Computed values

Calculations on FePaRu2 in I4/mmm with DFT (r2SCAN) yield a magnetic moment of 0.83 Bohr magnetons per atom.
With an optimally tuned hybrid (PBE-based), we obtain for Be2SnSiP4 in Pmn21 a tuned short-range exact-exchange mixing parameter of 23.6 % and a spread of the Wannier function used for tuning of 2.94 Å².
Calculations on ordered Mg0.5Zn0.5O in P4/nmm with hybrid DFT (HSE06) yield a calculated band-gap energy of 3.88 eV. As measured, Mg0.5Zn0.5O (alloy) has a band gap of 4.5 eV (film).
With r²SCAN+U, we obtain for F4KMnO2Si in P-1 a shear modulus of elasticity of 11 GPa and an E-modulus of 30 GPa.